First-principles data

AgCd3PS6 (space group Cc) by r2SCAN shifted to the HSE06 gap -> refractive index at 589 nm (along b) 2.45, refractive index at 589 nm (at 4° from c) 2.45, refractive index at 589 nm (nearly perpendicular to the bc plane) 2.46
Na2CaOsO6 (space group P21/c) by r2SCAN -> hole mass (at 4° from the normal to the ab plane) 5.7 m_e, hole mass (along b) 23 m_e, hole mass (at 4° from a) 33 m_e